We ran r2SCAN ΔSCF on r2SCAN+rVV10 geometries on a Ge atom (in GeH3; bonded to 3 H, and to 3 Cu of the surface) of reacted GeH4 (split into GeH3 (on Cu) and H (on Cu)) on bare Cu(111) (coverage 1.14 per nm²) (remark: not checked against measurements; a 3p hole stands in for the 3d one; other products may be lower) and found that its Ge 3d5/2 chemical shift from germanium bonded to 4 H in the free GeH4 molecule, vacuum-referenced by adding the adsorbate-free surface's work function is -2.71 eV, its initial-state component of the Ge 3d5/2 XPS chemical shift with respect to Ge coordinated by 4 H in gaseous GeH4, after addition of the adsorbate-free substrate's work function is 0.71 eV and its Ge 3d5/2 binding-energy shift due to final-state effects, relative to germanium bonded to 4 hydrogen atoms in gaseous GeH4, after adding the work function of the surface without adsorbates is -3.42 eV.
We ran HSE06 ΔSCF on r2SCAN+rVV10 geometries on a Ge atom (bonded to 4 Cl, and to O of the surface) of intact adsorbed GeCl4 on amorphous Al2O3 with 7.2 OH per nm² (coverage 0.90 per nm²) (remark: not checked against measurements; one small patch, and a learned potential made the glass; the surface is metastable, as it has a lower form; a 3p hole stands in for the 3d one; a bond of the surface opens) and found that its Ge 3d5/2 binding energy shift relative to Ge bonded to 4 Cl in gas-phase GeCl4 is -1.85 eV.